r2SCAN+rVV10 predicts that Fd-3m ZnAl2O4(110) on I4/m Ba2CaWO6(112) has a work of separation of 1.60 J/m², a shortest distance across of 1.93 Å and an interface dipole of 1.69 eV.
r2SCAN+rVV10 predicts that CaF2(110) (Fm-3m)/AlInN2(100) (Pmc2_1) [wurtzite (11-20)] has a work of separation of 1.21 J/m², a shortest distance across of 1.75 Å and an interface dipole of -2.35 eV.
r2SCAN+rVV10 gives P63mc ZnO(0001)A on Cmc21 Ag2GeS3(010) a work of separation of 1.30 J/m², a shortest distance across of 1.75 Å and an interface dipole of -0.498 eV.
r2SCAN+rVV10 gives Li2ZrF6(10-10) (P-31m)/CaMoO4(101) (I4_1/a) a work of separation of 0.761 J/m², a shortest distance across of 1.94 Å and an interface dipole of -0.159 eV.
r2SCAN+rVV10 gives Co2FeAl(100) (Fm-3m)/CaS(100) (Fm-3m) (remark: this method failed a lab check: work of separation) a work of separation of 1.23 J/m².
r2SCAN+rVV10 gives LiF(100) (Fm-3m)/YOF(0001) (R-3m) a work of separation of 0.351 J/m², a shortest distance across of 1.93 Å and an interface dipole of -0.507 eV.
r2SCAN+rVV10 predicts that In(110) (I4/mmm)/SrMg2Bi2(10-11) (P-3m1) (remark: this method failed a lab check: work of separation) has a work of separation of 0.606 J/m².
r2SCAN+rVV10 gives Ar(100) (Fm-3m)/BaGeO3(001) (P2_12_12_1) a work of separation of 0.137 J/m², a shortest distance across of 3.54 Å and an interface dipole of -0.117 eV.
r2SCAN+rVV10 predicts that Pt3Te4(0001) (R-3m)/LaYO3(110) (Pnma) (remark: this method failed a lab check: work of separation) has a work of separation of 0.477 J/m².
r2SCAN+rVV10 predicts that LaOBr(001) (P4/nmm)/Pb2ZrTiO6(110) (I4mm) [perovskite (100)] has a work of separation of 0.466 J/m², a shortest distance across of 2.94 Å and an interface dipole of -0.729 eV.
r2SCAN+rVV10 gives WS2(0001) (P6_3/mmc)/SnO(001) (P4/nmm) a work of separation of 0.273 J/m², a shortest distance across of 3.76 Å and an interface dipole of 0.109 eV.
r2SCAN+rVV10 predicts that LiBr(100) (Fm-3m)/Sb2S3(100) (Pnma) has a work of separation of 0.247 J/m², a shortest distance across of 2.66 Å and an interface dipole of 0.222 eV.
r2SCAN+rVV10 gives V(110)/rhombohedral trifluoride-structured AlF3(11−20) (remark: this method failed a lab check: a work of adhesion's change between two substrates) a work of separation of 0.980 J/m², a work of adhesion (at most twice the metal's surface energy) of 0.975 J/m² and a contact angle of 132 degrees.
r2SCAN+rVV10 gives I41/amd YPO4(100) on Fm-3m HgF2(111) a work of separation of 1.09 J/m², a shortest distance across of 2.21 Å and an interface dipole of -0.209 eV.
r2SCAN+rVV10 predicts that Fe(100) (Im-3m)/GaN(100) (F-43m) (remark: this method failed a lab check: work of separation) has a work of separation of 4.27 J/m².
r2SCAN+rVV10 gives CaTiO3(010) (Pnma)/CuScO2(11-20) (P6_3/mmc) a work of separation of 1.73 J/m², a shortest distance across of 1.92 Å and an interface dipole of 0.880 eV.
r2SCAN+rVV10 predicts that Ti(0001) (P6_3/mmc)/MgTe(10-10) (P6_3mc), coincidence cell 2 (remark: this method failed a lab check: work of separation) has a work of separation of 1.75 J/m².
r2SCAN+rVV10 gives Sn(110) (I4_1/amd)/BaZrO3(100) (Pm-3m), coincidence cell 2 (remark: this method failed a lab check: work of separation) a work of separation of 0.658 J/m².
r2SCAN+rVV10 predicts that Cs(110) (Im-3m)/ZrB2(10-11) (P6/mmm) has a work of separation of 0.841 J/m², a shortest distance across of 3.23 Å and a contact potential of -2.00 eV.
r2SCAN+rVV10 gives Pm-3m SrTiO3(110) on P21/m TiS3(10-1) a work of separation of 0.624 J/m², a shortest distance across of 2.07 Å and an interface dipole of -0.351 eV.
r2SCAN+rVV10 predicts that RuO2(100) (P4_2/mnm)/WO3(001) (P4/nmm) (remark: this method failed a lab check: work of separation) has a work of separation of 0.648 J/m².
r2SCAN+rVV10 predicts that ZnS(110) (F-43m)/As2Te3(100) (C2/m) has a work of separation of 0.233 J/m², a shortest distance across of 2.79 Å and an interface dipole of 0.633 eV.
r2SCAN+rVV10 gives Ir(100) (Fm-3m)/SrHfO3(010) (Pnma), coincidence cell 3 (remark: this method failed a lab check: work of separation) a work of separation of 1.94 J/m².
r2SCAN+rVV10 predicts that P-6m2 WC(10-10) on Im-3m Nb(100) has a work of separation of 5.03 J/m², a shortest distance across of 2.07 Å and a contact potential of 1.72 eV.
r2SCAN+rVV10 gives Li2S(110) (Fm-3m)/InP(110) (F-43m) a work of separation of 1.16 J/m², a shortest distance across of 2.52 Å and an interface dipole of -1.10 eV.
r2SCAN+rVV10 gives Fm-3m Rh(110) on Pm-3m TiRu(110) a work of separation of 5.05 J/m², a shortest distance across of 2.39 Å and a contact potential of -0.0236 eV.
r2SCAN+rVV10 gives TeO3(0001) (R-3c)/MoTe2(0001) (P6_3/mmc) a work of separation of 1.24 J/m², a shortest distance across of 1.90 Å and an interface dipole of 3.31 eV.
r2SCAN+rVV10 predicts that NaI(100) (Fm-3m)/YPtSb(110) (F-43m) has a work of separation of 0.470 J/m², a shortest distance across of 3.15 Å and an interface dipole of -0.319 eV.
r2SCAN+rVV10 predicts that Al(100) (Fm-3m)/CrN(100) (Fm-3m) (remark: this method failed a lab check: work of separation) has a work of separation of 1.83 J/m².
r2SCAN+rVV10 predicts that CaF2(111) (Fm-3m)/YPO4(110) (I4_1/amd), coincidence cell 2 has a work of separation of 0.970 J/m², a shortest distance across of 2.14 Å and an interface dipole of -1.43 eV.
r2SCAN+rVV10 predicts that Immm Nb3B4(001) on P6/mmm YbSi2(11-21) has a work of separation of 3.19 J/m² and a shortest distance across of 2.22 Å.
r2SCAN+rVV10 predicts that TiAl3(112) (I4/mmm)/CaF2(110) (Fm-3m) (remark: this method failed a lab check: work of separation) has a work of separation of 0.628 J/m².